Computed values

compound  case  functional  remark  result
ruthenium (0001) bearing a complete H adlayer in the fcc positions  N atom (in C8H25MoN4; bonded to 2 C and Mo; N-C 1.45 Å, N-Mo 2.02 Å) of reacted Mo(NMe2)4 (turned into C8H25MoN4 (with H from the slab, on Ru)), surface coverage 0.99 nm⁻²  r2SCAN ΔSCF on r2SCAN+rVV10 geometries  not checked against measurements; other products may be lower  core-level N 1s binding-energy shift (relative to N bonded to 2 C and Mo in gaseous Mo(NMe2)4, after adding the adsorbate-free surface's work function) -0.47 eV; initial-state part of the N 1s shift (relative to N bonded to 2 C and Mo in gaseous Mo(NMe2)4, after adding the adsorbate-free surface's work function) 1.59 eV; final-state (screening) part of the N 1s shift (relative to N bonded to 2 C and Mo in gaseous Mo(NMe2)4, after adding the adsorbate-free surface's work function) -2.06 eV
β-silicon nitride  Sb(Si) center, charge -1, atom: N with 2 Si at 1.62 Å, 1.8 Å from the defect  HSE06 ΔSCF on r2SCAN geometries  such values missed their lab check  ΔEB(N 1s) relative to the same site in the perfect lattice -3.09 eV; ΔEB(N 1s) relative to the perfect-crystal N site average -3.40 eV
adsorbate-free Cu(111)  N atom (bonded to 2 C) of intact adsorbed 1,2,4-triazole, surface coverage 1.14 nm⁻²  PBEsol ΔSCF on r2SCAN+rVV10 geometries  not checked against measurements; a charge-transfer final state, so the main line may lie higher  core-level N 1s binding-energy shift (relative to N bonded to 2 C in gaseous triazole, after adding the adsorbate-free surface's work function) -0.90 eV
bare α-Al2O3(0001)  N atom (bonded to 3 H, and to Al of the surface) of intact adsorbed NH3, coverage 0.73 per nm²  PBEsol ΔSCF on r2SCAN+rVV10 geometries  not checked against measurements  N 1s core-level shift with respect to N bound to 3 H atoms in gaseous NH3 1.76 eV